According to r2SCAN+rVV10, an inhibitor layer of chlorotrimethylsilane (bound by SiMe3Cl → SiC3H8Cl* + ½ H2) on clean Ru(0001) (inhibitor coverage 0.6 nm⁻² (molecules), 1.57 nm² cell) has a mean Si-Ru bond length to the surface of 3.01 Å, a mean C-Ru bond length to the surface of 2.30 Å, a mean Cl-Ru bond length to the surface of 2.56 Å, a Bader charge of the largest adsorbed moiety of a molecule, averaged over the molecules of -0.33 e and a difference in cell dipole moment, inhibited minus uninhibited surface (positive if its positive end points outward) of 0.69 e Å.